Computed values

* Cu3ZnFe8O16 (P1, No. 1): r²SCAN+U net moment 0.6 μB/atom
* MnTiTe2 (P63/mmc, No. 194): r²SCAN+rVV10 density 6.40 g/cm³, cohesive energy 3.94 eV/atom